Simulation summary

Calculations on the complex formed by interstitial vanadium and substitutional gold in elemental silicon (charge +2, spin 1, about C2v symmetry, nucleus: Au with 4 Si at 2.42 to 2.48 Å and 1 V at 2.75 Å, part of the defect, 2.75 Å from the atom with the most spin) with PBEsol on HSE06 geometries (remark: transition-metal guests' couplings missed their lab check) yield a ¹⁹⁷Au Fermi contact term a_iso of -2.60 MHz and a ¹⁹⁷Au anisotropic hyperfine coupling b (A∥ = a + 2b) of -1.20 MHz.
With PBEsol on HSE06 geometries, we obtain for Au_Mg in magnesia (charge +1, spin 1, about Oh symmetry, nucleus: Au with 6 O at 2.17 Å, part of the defect and with the most spin) (remark: transition-metal guests' couplings missed their lab check; the orbital term is left out, and may be large) a ¹⁹⁷Au Fermi contact term a_iso of -94.7 MHz and a ¹⁹⁷Au anisotropic hyperfine coupling b (A∥ = a + 2b) of 0.00 MHz.